At the r²SCAN+SOC level, a Srᵢ⁰ center in tetragonal Sr₂Ti₂O₅ (P4/mmm, #123) (supercell of 36 atoms) shows a density of states within about 0.4 eV of the Fermi level of 0.349 states/eV per atom.

At the DFT (r2SCAN) level, a Zn_Pd center in orthorhombic NbPd₂ (Immm, #71) (substitution level 1/18) shows a density of states within about 0.4 eV of the Fermi level of 0.582 states/eV per atom.

According to PET-OMat-S (machine-learned potential), Br substituting for Se in SrLaAsSe (R3m) (1 in 7) has a substitution energy of 0.3 eV.

At the hybrid DFT (HSE06) level, the rhombohedral ScHf₂Rh₄Zn(101̄0) surface (R3̄m, #166) (6.4-Å-thick slab) (remark: doubtful: it includes the strain energy of another functional's geometry) shows a surface energy of 2.0 J/m².